First-principles data

bare Ag(111) substrate, ordered monolayer of the carboxylic acid C13H23F3O2 (R-COOH → RCOO* + ½ H2, R = 12,12,12-trifluorododecyl), coverage 3.97 molecules nm⁻², 2 per surface cell / optB88-vdW on rev-vdW-DF2 geometries (remark: this kind of calculation missed its lab check; such changes were mostly too negative; noisy by about 0.05 eV) / change in work function on coating 1.07 eV
pristine GaN(10-10), ordered monolayer of the thiol C6H5F9S (R-SH → RS* + H*, R = 1H,1H,2H,2H-perfluorohexyl, H* on a surface anion), coverage 2.03 molecules nm⁻², 1 per surface cell / BEEF-vdW on rev-vdW-DF2 geometries (remark: this kind of calculation missed its lab check; such changes were mostly too negative) / change in work function on coating (the step in the vacuum level, with no band bending) 0.70 eV
pristine AlN(10-10), ordered monolayer of the carboxylic acid C19H38O2 (R-COOH → RCOO* + H*, R = octadecyl, H* on a surface anion), coverage 4.32 molecules nm⁻², 2 per surface cell / optB88-vdW on rev-vdW-DF2 geometries (remark: this kind of calculation missed its lab check; such changes were mostly too negative) / change in work function on coating (the step in the vacuum level, with no band bending) -0.64 eV
bare rutile TiO2(110), ordered monolayer of the phosphonic acid C7H9O3P (R-PO(OH)2 → RPO3H* + H*, R = benzyl, H* on a surface anion), coverage 2.61 molecules nm⁻², 1 per surface cell / rev-vdW-DF2 (remark: this kind of calculation missed its lab check; sensitive to the slab's thickness; such changes were mostly too negative) / change in work function on coating (the step in the vacuum level, with no band bending) -1.23 eV
bare hexagonal La2O3(0001), ordered monolayer of the alcohol C4H10O (R-OH → RO* + H*, R = butyl, H* on a surface anion), 3.74 molecules per nm², 2 per cell / optB88-vdW on rev-vdW-DF2 geometries (remark: this kind of calculation missed its lab check; such changes were mostly too negative; includes a rearrangement of the surface) / change in work function on coating (the step in the vacuum level, with no band bending) -1.26 eV
bare Ni(111), ordered monolayer of the carboxylic acid C7HF5O2 (R-COOH → RCOO* + ½ H2, R = pentafluorophenyl), 2.75 molecules per nm², 1 per cell / optB88-vdW on rev-vdW-DF2 geometries (remark: this kind of calculation missed its lab check; such changes were mostly too negative; noisy by about 0.05 eV) / change in work function on coating 0.22 eV
bare Ir(111) substrate, ordered monolayer of the phosphonic acid C11H25O4P (R-PO(OH)2 → RPO3H* + ½ H2, R = 11-hydroxyundecyl), coverage 4.49 molecules nm⁻², 2 per surface cell / BEEF-vdW on rev-vdW-DF2 geometries (remark: this kind of calculation missed its lab check; such changes were mostly too negative) / change in work function on coating -2.84 eV
bare Rh(111) substrate, ordered monolayer of the carboxylic acid C5H10O2 (R-COOH → RCOO* + ½ H2, R = butyl), coverage 5.36 molecules nm⁻², 1 per surface cell / optB88-vdW on rev-vdW-DF2 geometries (remark: this kind of calculation missed its lab check; such changes were mostly too negative; noisy by about 0.05 eV) / change in work function on coating -1.68 eV
bare monoclinic ZrO2(-111), ordered monolayer of the thiol C11H22S (R-SH → RS* + H*, R = undec-10-enyl, H* on a surface anion), 4.51 molecules per nm², 2 per cell / BEEF-vdW on rev-vdW-DF2 geometries (remark: this kind of calculation missed its lab check; such changes were mostly too negative; protons moved, so the layer isn't quite the equation's product) / change in work function on coating (the step in the vacuum level, with no band bending) -0.29 eV
bare Al(111) substrate, ordered monolayer of the phosphonic acid C10H6F17O3P (R-PO(OH)2 → RPO3* + H2, R = 1H,1H,2H,2H-perfluorodecyl), coverage 2.9 molecules nm⁻², 1 per surface cell / BEEF-vdW on rev-vdW-DF2 geometries (remark: this kind of calculation missed its lab check; such changes were mostly too negative; a thicker slab binds a little more weakly) / change in work function on coating 0.90 eV
hydroxylated wurtzite ZnO(0001), with 5.6 bridging OH per nm², ordered monolayer of the silanetriol C18H40O3Si (O-H* + R-Si(OH)3 → O-Si(OH)2R* + H2O, R = octadecyl), coverage 3.7 molecules nm⁻², 2 per surface cell / BEEF-vdW on rev-vdW-DF2 geometries (remark: this kind of calculation missed its lab check; the polar slab has an unscreened field; such changes were mostly too negative; the silanes aren't cross-linked; protons moved, so the layer isn't quite the equation's product; includes a rearrangement of the surface) / change in work function on coating (the step in the vacuum level, with no band bending) 2.14 eV
bare W(110) substrate, ordered monolayer of C6H6O (R-OH → RO* + ½ H2, R = phenyl), coverage 4.72 molecules nm⁻², 2 per surface cell / rev-vdW-DF2 (remark: this kind of calculation missed its lab check; such changes were mostly too negative; a ring has leant over, and binds through its carbons) / change in work function on coating -1.23 eV
bare Pt(111) substrate, ordered monolayer of the phosphonic acid C7H9O3P (R-PO(OH)2 → RPO3H* + ½ H2, R = benzyl), coverage 4.28 molecules nm⁻², 2 per surface cell / rev-vdW-DF2 (remark: this kind of calculation missed its lab check; such changes were mostly too negative) / change in work function on coating -1.84 eV
bare Ta(110) substrate, ordered monolayer of the phosphonic acid C7H9O3P (R-PO(OH)2 → RPO3H* + ½ H2, R = benzyl), coverage 5.21 molecules nm⁻², 2 per surface cell / r2SCAN+rVV10 on rev-vdW-DF2 geometries (remark: this kind of calculation missed its lab check; such changes were mostly too negative) / change in work function on coating -2.75 eV
bare RuAl(110), ordered monolayer of the phosphonic acid C12H11O3P (R-PO(OH)2 → RPO3H* + ½ H2, R = biphenyl-4-yl), 3.99 molecules per nm², 2 per cell / BEEF-vdW on rev-vdW-DF2 geometries (remark: this kind of calculation missed its lab check; r2SCAN+rVV10's magnetism here may be an artefact; such changes were mostly too negative) / change in work function on coating -2.11 eV
bare Cu(100), ordered monolayer of the alkyne C8H6 (R-C≡CH → RCC* + ½ H2, R = phenyl), 4.51 molecules per nm², 2 per cell / optB88-vdW on rev-vdW-DF2 geometries (remark: this kind of calculation missed its lab check; such changes were mostly too negative; noisy by about 0.05 eV) / change in work function on coating -1.57 eV
pristine TiC(100), ordered monolayer of the carboxylic acid C5H10O2 (R-COOH → RCOO* + ½ H2, R = butyl), coverage 4.29 molecules nm⁻², 2 per surface cell / rev-vdW-DF2 (remark: this kind of calculation missed its lab check; such changes were mostly too negative) / change in work function on coating -0.38 eV
clean monoclinic HfO2(-111), ordered monolayer of the phosphonic acid C7H9O3P (R-PO(OH)2 → RPO3H* + H*, R = benzyl, H* on a surface anion), coverage 2.29 molecules nm⁻², 1 per surface cell / BEEF-vdW on rev-vdW-DF2 geometries (remark: this kind of calculation missed its lab check; such changes were mostly too negative; protons moved, so the layer isn't quite the equation's product) / change in work function on coating (the step in the vacuum level, with no band bending) -0.82 eV
clean monoclinic WO3(001), ordered monolayer of the thiol C6HF5S (R-SH → RS* + H*, R = pentafluorophenyl, H* on a surface anion), coverage 1.84 molecules nm⁻², 1 per surface cell / BEEF-vdW on rev-vdW-DF2 geometries (remark: this kind of calculation missed its lab check; such changes were mostly too negative; protons moved, so the layer isn't quite the equation's product) / change in work function on coating (the step in the vacuum level, with no band bending) -0.40 eV
pristine NiAl(110), ordered monolayer of the phosphonic acid C12H24F3O3P (R-PO(OH)2 → RPO3H* + ½ H2, R = 12,12,12-trifluorododecyl), coverage 4.33 molecules nm⁻², 1 per surface cell / rev-vdW-DF2 (remark: this kind of calculation missed its lab check; such changes were mostly too negative) / change in work function on coating -0.19 eV
bare α-Al2O3(1-102), ordered monolayer of the carboxylic acid C13H26O2 (R-COOH → RCOO* + H*, R = dodecyl, H* on a surface anion), 2.74 molecules per nm², 2 per cell / optB88-vdW on rev-vdW-DF2 geometries (remark: this kind of calculation missed its lab check; such changes were mostly too negative) / change in work function on coating (the step in the vacuum level, with no band bending) -1.04 eV
bare rutile SnO2(110), ordered monolayer of the carboxylic acid C9H18O2 (R-COOH → RCOO* + H*, R = octyl, H* on a surface anion), coverage 4.66 molecules nm⁻², 2 per surface cell / rev-vdW-DF2 (remark: this kind of calculation missed its lab check; sensitive to the slab's thickness; such changes were mostly too negative; not every molecule is bonded to the surface; protons moved, so the layer isn't quite the equation's product) / change in work function on coating (the step in the vacuum level, with no band bending) -2.17 eV
bare TiN(100), ordered monolayer of the carboxylic acid C13H23F3O2 (R-COOH → RCOO* + ½ H2, R = 12,12,12-trifluorododecyl), 4.48 molecules per nm², 2 per cell / r2SCAN+rVV10 on rev-vdW-DF2 geometries (remark: this kind of calculation missed its lab check; such changes were mostly too negative) / change in work function on coating 1.71 eV
bare Ru(10-10) substrate, ordered monolayer of the phosphonic acid C12H27O3P (R-PO(OH)2 → RPO3H* + ½ H2, R = dodecyl), coverage 3.49 molecules nm⁻², 2 per surface cell / optB88-vdW on rev-vdW-DF2 geometries (remark: this kind of calculation missed its lab check; such changes were mostly too negative; noisy by about 0.05 eV) / change in work function on coating -1.24 eV